First-principles data

We ran DFT-PBEsol on CrBO4 (space group I-4) and found that its lattice constant a is 4.558 Å and its lattice constant c is 7.276 Å.

When NaAcPo2 (space group R-3m) is calculated with hybrid DFT (HSE06), the lattice constant a is 4.850 Å, the lattice constant c is 23.13 Å, the density is 7.063 g/cm³, the mean distance to the nearest neighbour is 3.395 Å and the shortest distance between two atoms is 3.390 Å.

When Zr3TiSe2Te6 (space group P2/m) is calculated with r2SCAN+D3(BJ), the lattice constant a is 9.424 Å, the lattice constant b is 3.879 Å, the lattice constant c is 9.474 Å, the density is 5.971 g/cm³, the mean distance to the nearest neighbour is 2.760 Å and the β of the conventional cell is 91.06 °.

When a Mo dopant on a Ni site (Mo_Ni) in barium nickelate (space group P63mc) (on 1 of 6 sublattice sites) is calculated with DFT-PBEsol, the lattice constant a is 5.631 Å, the lattice constant c is 4.843 Å, the mean distance from the doped site to its 6 nearest neighbours is 1.935 Å and the change in volume per atom is 2.661 %.

We ran DFT (r2SCAN) on a Rb dopant on a Cs site (Rb_Cs) in Cs2WClBr5 (space group I4mm) (on 1 of 8 sublattice sites) and found that its lattice constant a is 7.562 Å, its lattice constant c is 10.64 Å, its mean distance from the doped site to its 12 nearest neighbours is 3.738 Å and its change in volume per atom is -0.917 %.

When a Li dopant on a Ni site (Li_Ni) (site 2 of 2) in CoNi3Al4 (space group Pmmm) (on 1 of 12 sublattice sites) is calculated with DFT (r2SCAN) (remark: doubtful: the cells may be in different spin or electronic states, so their differences needn't come from the stated change), the lattice constant a is 2.888 Å and the change in volume per atom is 1.291 %.

We ran DFT (r2SCAN) on Ta4CrFe3 (space group P4/mmm) and found that its lattice constant a is 3.062 Å and its lattice constant c is 12.30 Å.

We ran DFT-PBEsol on an As dopant on a Si site (As_Si) in HfMnSi (space group Pnma) (x_As = 25%) and found that its lattice constant a is 6.464 Å, its lattice constant b is 3.635 Å, its lattice constant c is 7.526 Å, its mean distance from the doped site to its 9 nearest neighbours is 2.598 Å and its change in volume per atom is 0.924 %.